{"formula": "β-Si3N4(0001) (6.0 NH2/nm², 6.0 NH/nm²)", "case": "Cl atom (in Cl5H5HfN3Si2; bonded to Si; Cl-Si 2.35 Å) of the adsorbed product of the step Hf-N-H* + Si2Cl6 → Hf-N-Si(SiCl3)Cl2* + HCl (earlier: HfCl4 binds at N-H and loses Cl as HCl, then NH3 replaces the grafted group's Cl with NH2, releasing HCl (three times); SiCl3 = trichlorosilyl), coverage 0.67 × 10¹⁴ cm⁻²", "xc": "r²SCAN ΔSCF on r²SCAN+rVV10 geometries", "remark": "its lab check passed, but had no case like this; the product may have lower forms", "Cl 2p3/2 core-level binding energy (CLBE, from the surface's pre-adsorption vacuum level, aligned to one measured peak) [eV]": 201.25}
{"formula": "antiparallel bilayer of CdI2-type ZnBr2 on ZrS2 in AbC CbA stacking", "case": "anion positions in capital letters, lowest plane first, strained to remove the lattice mismatch", "xc": "r²SCAN+rVV10", "remark": "not checked against measurements", "stacking energy ΔE_stack relative to the AbC AcB registry [meV per unit cell]": 62.07, "vertical distance between the nearest atomic planes of adjacent layers [Å]": 3.715, "potential step (top vacuum minus bottom vacuum) [mV]": 90.9}